Calculated properties

At the LAK level, ZnHF in Pmn21 (in the MgHF lattice) shows an onset energy of strong light absorption (abs. coeff. 10/μm) of 3.908 eV, an optical reflectivity at a wavelength of 589 nm of 11.05 %, a 589 nm refractive index of 1.996, a k (589 nm) of 0.000, a 193 nm refractive index of 1.724 and a k (193 nm) of 0.696.
At the B3LYP level, delafossite YCuO2 in R-3m (+3% biaxial strain in the (0001) plane, other dimensions held) shows a calculated lowest direct bandgap of 4.530 eV.